* (010) Cu2SiTe3 surface (No. 9), 6.2 Å slab: DFT-LDA work function 5.2 eV
* In2Rh3Hf (No. 65): MACE-MPA-0 (machine-learned potential) (remark: doubtful: it relaxed to a cell whose proportions differ from the given one's by over 8%) bulk modulus 132 GPa
* rock-salt MnN (Fm-3m), W substituting for Mn, 1 in 16: DFT (PBEsol) (remark: not the ground state) density of states within about 0.4 eV of the Fermi level 0.636 states/eV per atom, spin polarisation near the Fermi level -18.66 %, net spin moment of the cell 39.05 μB, largest spin moment on one atom 2.437 μB
* GaIn6PAs6 (No. 44), Mg-for-In substitution (Mg_In) (site 4 of 6), 1 in every 12 substituted: MACE-MPA-0 (machine-learned potential) substitution energy -0.4 eV